DFT results

HSE06 on r2SCAN+rVV10 geometries predicts that an unsupported (100) nanosheet comprising 7 cationic layers of m-ZrO2 (P21/c) (zero adsorbate coverage) (remark: not checked against measurements) has an E_surf (mean of both faces) of 1.85 J m-2, an excess energy over the monoclinic bulk crystal (space group P21/c) of 456.8 meV per cation and an unsigned vacuum potential jump ΔV_vac between opposite faces of 0.31 eV.
LDA on r2SCAN+rVV10 geometries gives a substrate-free HfO2 film 6 cation layers thick, cut parallel to the (100) plane of the antipolar Pbca crystal (indices referred to a 10.0 × 5.2 × 5.0 Å cell, 1 × (2 N substituting for 3 O) per 26 Å² surface cell on each side) (remark: not checked against measurements) an E_surf (mean of both faces, relative to the crystal and free NH3 and H2O at 0 K) of 5.30 J m-2, an energy measured from bulk monoclinic (P21/c) and reservoirs of free NH3 and H2O at 0 K of 1479.4 meV per cation, a parent bulk phase energy with the monoclinic (P21/c) bulk set to zero of 28.9 meV per cation, a substitution energy relative to the bare film per 3 O replaced with 2 N, with NH3 as reactant and H2O as product (negative if favourable) of 5.145 eV and an unsigned vacuum potential jump ΔV_vac between opposite faces of 0.00 eV.
PBEsol on r2SCAN+rVV10 geometries gives an unsupported 8-cation-layer (100) slab cleaved from ferroelectric o-Hf0.5Zr0.5O2 (Pca21) (c-axis polarization, alternating hafnium and zirconium planes, H2O uptake of 2 per 26 Å² per side) (remark: the same calculation in r2SCAN+rVV10 missed its lab check) an E_surf (mean of both faces, relative to the crystal and free H2O at 0 K) of -0.18 J m-2 and an E_ads per H2O on the clean slab (negative if exothermic) of -1.379 eV.